DFT results

Task: estimate the DFT (r2SCAN) result for Al2 In2 Sr1 (I4/mmm, no. 139).
Answer: average Bader volume of Sr 21.2 Å³, average Bader volume of In 33.4 Å³ and average Bader volume of Al 19.4 Å³

Task: estimate the DFT (r2SCAN) result for Ag1 In1 Mg1 Sc1 (F4̄3m, no. 216).
Answer: average Bader volume of Sc 12.6 Å³, average Bader volume of Mg 6.5 Å³, average Bader volume of Ag 28.9 Å³ and average Bader volume of In 33.3 Å³

Task: estimate the r2SCAN+rVV10 result for Bi2 Pb3 Te6 (R3̄m, no. 166).
Answer: average Bader volume of Pb 27.4 Å³, average Bader volume of Bi 27.8 Å³ and average Bader volume of Te 40.3 Å³

Q: What does r2SCAN+rVV10 give for Br2 Cs5 Nb1 S4 (Amm2, no. 38)?
A: The average Bader volume of Cs is 39.5 Å³, the average Bader volume of Nb is 14.7 Å³, the average Bader volume of S is 39.7 Å³ and the average Bader volume of Br is 44.6 Å³.

Task: estimate the r2SCAN+rVV10 result for Na1 Rb1 S3 Zr1 (C2/c, no. 15).
Answer: average Bader volume of Rb 28.9 Å³, average Bader volume of Na 9.5 Å³, average Bader volume of Zr 13.8 Å³ and average Bader volume of S 36.3 Å³

Task: estimate the DFT (r2SCAN) result for Bi5 Nb4 Rh5 (I4̄, no. 82).
Answer: average Bader volume of Nb 16.0 Å³, average Bader volume of Rh 21.4 Å³ and average Bader volume of Bi 27.0 Å³

Task: estimate the r2SCAN+rVV10 result for Bi2 Ga1 La1 (P4/mmm, no. 123).
Answer: average Bader volume of La 23.3 Å³, average Bader volume of Ga 24.1 Å³ and average Bader volume of Bi 32.5 Å³

Q: What does DFT (r2SCAN) give for Ag1 Ca6 Zn5 (Cmmm, no. 65)?
A: The average Bader volume of Ca is 15.4 Å³, the average Bader volume of Ag is 35.6 Å³ and the average Bader volume of Zn is 33.2 Å³.

Q: What does r2SCAN+rVV10 give for C₁₂H₁₁NO₂S (P1̄, no. 2)?
A: The average Bader volume of C is 10.0 Å³, the average Bader volume of H is 6.5 Å³, the average Bader volume of O is 13.3 Å³, the average Bader volume of N is 23.5 Å³ and the average Bader volume of S is 25.9 Å³.

Task: estimate the DFT (r2SCAN) result for Y12Fe3In2 (I4/mmm).
Answer: average Bader volume of Y 22.1 Å³, average Bader volume of Fe 32.3 Å³ and average Bader volume of In 47.8 Å³

Task: estimate the DFT (r2SCAN) result for Au2 Sb1 (Cmcm, no. 63).
Answer: average Bader volume of Au 22.3 Å³ and average Bader volume of Sb 21.4 Å³

Task: estimate the DFT (r2SCAN) result for RaSrCaMoO6 (F-43m).
Answer: average Bader volume of Ra 24.9 Å³, average Bader volume of Sr 18.4 Å³, average Bader volume of Ca 10.7 Å³, average Bader volume of Mo 8.2 Å³ and average Bader volume of O 14.1 Å³

Task: estimate the DFT (r2SCAN) result for Ag7 N1 O11 (Fmm2, no. 42).
Answer: average Bader volume of Ag 15.3 Å³, average Bader volume of N 5.8 Å³ and average Bader volume of O 11.7 Å³

Task: estimate the r2SCAN+rVV10 result for Ce2 S2 Te1 (P3̄m1, no. 164).
Answer: average Bader volume of Ce 21.4 Å³, average Bader volume of Te 44.1 Å³ and average Bader volume of S 29.5 Å³

Q: What does DFT (r2SCAN) give for Ag1 Al4 Ga2 La1 (P4/mmm, no. 123)?
A: The average Bader volume of La is 23.3 Å³, the average Bader volume of Ag is 31.1 Å³, the average Bader volume of Ga is 26.9 Å³ and the average Bader volume of Al is 12.2 Å³.

Task: estimate the DFT (r2SCAN) result for Bi1 Na1 O6 Sr3 (R3̄c, no. 167).
Answer: average Bader volume of Na 8.3 Å³, average Bader volume of Sr 17.1 Å³, average Bader volume of Bi 12.1 Å³ and average Bader volume of O 16.1 Å³

Q: What does DFT (r2SCAN) give for B2 Co5 P1 (I4/mcm, no. 140)?
A: The average Bader volume of Co is 9.3 Å³, the average Bader volume of B is 7.1 Å³ and the average Bader volume of P is 12.6 Å³.

Q: What does r2SCAN+rVV10 give for Cd1 Cs6 S4 (P6₃mc, no. 186)?
A: The average Bader volume of Cs is 38.0 Å³, the average Bader volume of Cd is 20.0 Å³ and the average Bader volume of S is 37.4 Å³.

Q: What does DFT (r2SCAN) give for Al2 Pd1 Ru1 (P4/mmm, no. 123)?
A: The average Bader volume of Ru is 22.8 Å³, the average Bader volume of Pd is 20.6 Å³ and the average Bader volume of Al is 5.4 Å³.

Q: What does DFT (r2SCAN) give for La1 Mg4 Zn1 (P6̄2m, no. 189)?
A: The average Bader volume of La is 28.8 Å³, the average Bader volume of Mg is 18.1 Å³ and the average Bader volume of Zn is 42.3 Å³.

Q: What does r2SCAN+rVV10 give for Na3 Pa4 Rb1 S12 (Im3̄, no. 204)?
A: The average Bader volume of Rb is 25.7 Å³, the average Bader volume of Na is 10.4 Å³, the average Bader volume of Pa is 18.7 Å³ and the average Bader volume of S is 31.9 Å³.

Task: estimate the DFT (r2SCAN) result for Li4GaAl3O8 (R-3m).
Answer: average Bader volume of Li 2.9 Å³, average Bader volume of Ga 6.6 Å³, average Bader volume of Al 3.1 Å³ and average Bader volume of O 13.0 Å³

Q: What does r2SCAN+rVV10 give for tellurobismuthite (Bi₂Te₃)?
A: The average Bader volume of Bi is 27.2 Å³ and the average Bader volume of Te is 40.3 Å³.

Q: What does DFT (r2SCAN) give for Ca2 O6 W1 Zn1 (C2/m, no. 12)?
A: The average Bader volume of Ca is 11.8 Å³, the average Bader volume of Zn is 8.4 Å³, the average Bader volume of W is 8.4 Å³ and the average Bader volume of O is 12.8 Å³.